Computed values

Within ωB97X-D3(BJ), the gas-phase formation of ReHF5 and SiF(CH3)3 from ReF6 and SiH(CH3)3 via ligand exchange is found to have a newly formed Re–H bond distance in product 1 of 1.64 Å, a MBO of the newly formed Re–H bond in product 1 of 0.95, a Hirshfeld atomic charge of rhenium in product 1 of 0.83 e, a new Si–F bond length in the second product of 1.62 Å, a Si–F Mayer bond order in the second product (new bond) of 1.07 and a net charge on Si in the second product from Hirshfeld population analysis of 0.45 e.